First-principles data

rhombohedral Ti2RhAl2 (space group R3m, No. 160) by SevenNet-0 (machine-learned potential) -> minimum optical phonon frequency ω_min at the Γ point (imaginary modes negative) 53.16 cm⁻¹